First-principles data

VInF3 (C2/m), (010) surface, 8.0 Å film
functional: GGA-PBEsol
γ_surf: 0.38 J/m^2

Nb2MoGa2 (P4/mbm), (101) surface, 7.8 Å film
functional: GGA-PBEsol
γ_surf: 2.52 J/m^2

Sc2GeTe4 (P-1), (001) surface, 12.8 Å film
functional: HSE03+SOC
remark: doubtful: it includes the strain energy of another functional's geometry
γ_surf: 0.84 J/m^2

SrIr4Ga2Ge4 (I-42m), (001) surface, 8.9 Å film
functional: r²SCAN
γ_surf: 1.73 J/m^2

PtNiGe2 (P21/m), (010) surface, 9.0 Å film
functional: PET-OMat-S (machine-learned potential)
γ_surf: 1.15 J/m^2

SrLaAu3 (Cmcm, #63), (010) face, 14.3 Å thick
functional: r²SCAN+SOC
remark: doubtful: it includes the strain energy of another functional's geometry
γ_surf: 0.74 J/m^2

SrPdSb (P-6m2), (11-20) surface, 11.3 Å film
functional: r²SCAN
γ_surf: 0.94 J/m^2

TiRuP (P-62m), (10-10) surface, 5.4 Å film
functional: MACE-MPA-0 (machine-learned potential)
γ_surf: 2.10 J/m^2

GaAl4P2As3 (R3m, #160), (11-20) face, 5.9 Å thick
functional: r²SCAN
γ_surf: 0.94 J/m^2

ZrAg2In (P4mm, #99), (110) face, 6.8 Å thick
functional: MS-PBEl
remark: doubtful: it includes the strain energy of another functional's geometry
γ_surf: 1.08 J/m^2

magnesium orthogermanate (Pbam, #55), (010) face, 9.0 Å thick
functional: rigid-ion Morse (force field)
γ_surf: 1.58 J/m^2

Ag9Cu (C2/m, #12), (100) face, 9.9 Å thick
functional: HSE
remark: doubtful: it includes the strain energy of another functional's geometry
γ_surf: 0.85 J/m^2